First-principles data

When the point defect In$_{Ga}$ (site 1 of 4) in monoclinic AlGa$_2$AsSb$_2$ (Pm, monoclinic) (1 in 8) is calculated with r²SCAN+D3(BJ)-ATM, the energy of substitution is 0.36 eV.
When the point defect Cd$_{Ni}$ in tetragonal NiPdGe (P4/nmm, tetragonal) (1 in 8) is calculated with DFT (PBEsol), the energy of substitution is 2.50 eV.
We ran rVV10 on the point defect Bi$_{Se}$ (next to 1 Mo and 2 V) in orthorhombic VMoSe$_4$ (Pmma, orthorhombic) (1 in 16) and found that its energy of substitution is 1.64 eV.
When the point defect Pt$_{Pd}$ (8-fold site) in tetragonal Al$_4$Pd$_3$Y$_2$Mg (P$\bar{4}$m2, tetragonal) (1 in 12) is calculated with AM05 (remark: doubtful: it includes the strain energy of another functional's geometry), the energy of substitution is -0.57 eV.
We ran SevenNet-0 (machine-learned potential) on the point defect F$_{H}$ in a sheet of LuHCl (1 in 8) and found that its energy of substitution is -3.72 eV.
When the point defect Ag$_{Si}$ in C54 titanium disilicide (Fddd, orthorhombic) (1 in 24) is calculated with DFT (r2SCAN), the energy of substitution is 2.35 eV.
We ran DFT (PBEsol) on the point defect Ti$_{Mn}$ in rhombohedral Mn$_3$CrHf$_2$ (R$\bar{3}$m, rhombohedral) (1 in 12) and found that its energy of substitution is 0.28 eV.
We ran DFT (PBEsol) on the point defect Pb$_{In}$ (site 2 of 2) in tetragonal In$_8$IrO$_8$ (I4/mmm, tetragonal) (1 in 16) (remark: doubtful) and found that its energy of substitution is -0.05 eV.
When the point defect Y$_{Zr}$ in orthorhombic lead zirconium oxide (Imma, orthorhombic) (1 in 6) is calculated with r²SCAN+rVV10, the energy of substitution is 2.46 eV.
When Mo substituting for W in NbW3CN3 (P-6m2) (1 in 9) is calculated with DFT (r2SCAN), the energy of substitution is -0.36 eV.
We ran DFT (r2SCAN) on the point defect Sb$_{Bi}$ in rhombohedral Mn$_2$InBiO$_6$ (R3, rhombohedral) (1 in 4) (remark: doubtful) and found that its energy of substitution is 0.45 eV.
We ran hybrid DFT (HSE06) on the point defect Cd$_{Ga}$ in tetragonal Ga$_2$ZnSiAs$_4$ (I$\bar{4}$2m, tetragonal) (1 in 10) (remark: doubtful: it includes the strain energy of another functional's geometry) and found that its energy of substitution is 1.60 eV.
We ran r²SCAN+SOC on the point defect Zn$_{In}$ in cubic In$_2$La$_6$NO (Fm$\bar{3}$m, cubic) (1 in 8) (remark: doubtful: it includes the strain energy of another functional's geometry) and found that its energy of substitution is 1.41 eV.
We ran DFT (r2SCAN) on S substituting for C in Hf3CP (Cmcm) (1 in 6) and found that its energy of substitution is -0.23 eV.
When the point defect P$_{Se}$ (site 1 of 4) in triclinic Sn$_3$HfSe$_8$ (P$\bar{1}$, triclinic) (1 in 16) is calculated with SevenNet-l3i5+D3(BJ) (machine-learned potential), the energy of substitution is 1.59 eV.
When Mo substituting for V in VSe (Cmcm) (1 in 16) is calculated with DFT (r2SCAN), the energy of substitution is 2.48 eV.
When the point defect Zn$_{Al}$ (site 1 of 3) in trigonal Al$_3$Ga$_3$P$_5$Sb (P3m1, trigonal) (1 in 9) is calculated with DFT (PBEsol), the energy of substitution is 0.21 eV.
We ran DFT (PBEsol) on the point defect Pd$_{Ge}$ in cristobalite-type germanium oxide (P4$_1$2$_1$2, tetragonal) (1 in 8) and found that its energy of substitution is 6.55 eV.
When the point defect Rh$_{Nb}$ in 2H-niobium disulphide (1 in 8) is calculated with PET-OMat-S (machine-learned potential) (remark: doubtful: it includes the strain energy of another functional's geometry), the energy of substitution is 2.06 eV.
We ran DFT (LDA) on the point defect Te$_{As}$ (site 2 of 5) in monoclinic Ga$_2$In$_2$BAs$_5$ (Cm, monoclinic) (1 in 15) (remark: doubtful: it includes the strain energy of another functional's geometry) and found that its energy of substitution is 0.85 eV.
When the point defect Li$_{Au}$ (site 6 of 7) in monoclinic Sn$_6$CuAu$_7$Pd$_2$ (Pm, monoclinic) (1 in 14) is calculated with hybrid DFT (HSE06), the energy of substitution is -0.97 eV.
When the point defect Zn$_{Al}$ in tetragonal AlCu$_4$Y$_2$Ge$_3$ (P$\bar{4}$m2, tetragonal) (1 in 4) is calculated with hybrid DFT (HSE06), the energy of substitution is 0.36 eV.
When the point defect Cl$_{S}$ (site 1 of 3) in triclinic Sn$_3$HfS$_4$Se$_4$ (P1, triclinic) (1 in 12) is calculated with rVV10, the energy of substitution is -1.10 eV.
When the point defect C$_{N}$ (site 8 of 8) in monoclinic Ga$_4$In$_3$ScN$_8$ (Pm, monoclinic) (1 in 16) is calculated with hybrid DFT (HSE06) (remark: doubtful: it includes the strain energy of another functional's geometry), the energy of substitution is 3.57 eV.